Simulation summary

When indium aluminum selenide (InAlSe2) [P-1] is calculated with HLE16, the average electronic part of the relative permittivity is 7.501 and the zero-frequency electronic refractive index (directional average) is 2.739.
We ran r2SCAN+D3(BJ) on strontium zinc oxide (Sr2ZnO3) [Pnma] (+1% (100) biaxial strain) and found that its average electronic part of the relative permittivity is 3.771 and its zero-frequency electronic refractive index (directional average) is 1.942.
We ran PBEsol on indium gallium phosphide (InGa4P5) [R3m] (remark: doubtful) and found that its average electronic part of the relative permittivity is 10.88 and its zero-frequency electronic refractive index (directional average) is 3.299.
When RbGaBr3 [C2/m] is calculated with r2SCAN+D3(BJ)-ATM, the average electronic part of the relative permittivity is 2.867 and the zero-frequency electronic refractive index (directional average) is 1.693.